Simulation summary

At the HSE12 level, an antimony atom occupying a silicon lattice site (5-fold site) in tetragonal Cu4CaSi3 (space group P4/mmm, #123) (1 out of 12) shows an average DOS within approximately ±0.4 eV of the Fermi level of 0.248 states/eV per atom.
At the PBEsol level, a fluorine atom occupying an oxygen lattice site in fluorite plutonium dioxide (1 out of 16) (remark: doubtful) shows an energy of substitution of -0.37 eV.
At the r2SCAN level, tetragonal CuMg7O8 (space group P4/mmm, #123) shows a cell parameter a of 4.195 Å and a c-axis lattice parameter of 8.435 Å.
According to r2SCAN, Zn substituting for Al in ZrIrNiAl (space group F-43m) (1 in 8) has an average DOS within approximately ±0.4 eV of the Fermi level of 0.620 states/eV per atom.
At the r2SCAN level, neutral hydrogen at an interstitial site in rhombohedral SnIn2CaO6 (space group R3, #146) (supercell size: 30 atoms) shows a max. displacement of host atoms of 0.509 Å.
At the HSE06 level, orthorhombic AuNb (space group Cmme, #67) (remark: doubtful: it includes the strain energy of another functional's geometry) shows a formation enthalpy of -0.12 eV/atom.
According to r2SCAN, monoclinic RhIrW (space group P21/m, #11) has a minimum interatomic distance of 2.667 Å.
At the SOGGA level, a platinum atom occupying a palladium lattice site in cubic Zn2AgPd (space group Fm-3m, #225) (1 out of 8) (remark: doubtful: it includes the strain energy of another functional's geometry) shows an energy of substitution of -0.03 eV.
According to HSE06, a (110) slab of tetragonal Ga4PtIr3 (space group P4/mmm, #123) (4.1 Å slab) (remark: doubtful) has an average DOS within approximately ±0.2 eV of the Fermi level of 0.404 states/eV per atom.
According to r2SCAN, Sb substituting for S (next to 2 Sn and 1 Zr) in a sheet of ZrSnS2Te2 (1 in 12) has a cell parameter a of 3.806 Å, a lattice parameter b of 6.991 Å, a separation of the outermost nuclei along the surface normal of 3.853 Å, an average of the 3 shortest interatomic distances from the doping site of 2.904 Å and an areal strain based on area per atom of 1.225 %.
According to r2SCAN, a potassium atom occupying a barium lattice site (site 2 of 2) in 6H-FeBaO3 (space group P63/mmc, #194) (1 out of 6) has an energy of substitution of 3.67 eV.
According to rev-vdW-DF2, triclinic BiSe2Cl4 (space group P-1, #2) has a formation enthalpy of -0.73 eV/atom.
According to PET-MAD-S 1.6 (machine-learned potential), a neutral Te vacancy (site 5 of 5) in Sn2Ge4SeTe5 (space group P1) (24-atom cell, from the pure elements) has an E_f of 1.25 eV.
According to HSE12s, a (11-20) slab of rhombohedral VWZr2C4 (space group R3m, #160) (4.7 Å slab) has a work function Φ of 3.86 eV.
According to optB86b-vdW, tetragonal GaNiFe2 (space group P4/mmm, #123) has an average DOS within approximately ±0.4 eV of the Fermi level of 0.821 states/eV per atom, a near-EF spin polarization of -39.52 % and a maximum site-projected spin moment of 2.284 μB.
At the r2SCAN level, tetragonal PtFe3 (space group I4/mmm, #139) (remark: without LO-TO splitting) shows a top zone-centre optical mode of 286 cm^-1.